crystal	symmetry	case	theory	remark	specific surface energy [J m-2]
rhombohedral Mg₃Hf₂ (11-20)	R-3m, rhombohedral	7.9 Å thick	DFT-HSE06	doubtful: it includes the strain energy of another functional's geometry	1.35